Simulation summary

Formula & Case & Functional & Remark & Distance from Co to its nearest atom [Å] \\
\hline
interstitially incorporated Co in amorphous MgSiO3 & q = -1, ensemble mean over amorphous models, lowest-energy site in each & r2SCAN & this method missed its lab check; a learned potential made the glass & 2.00 \\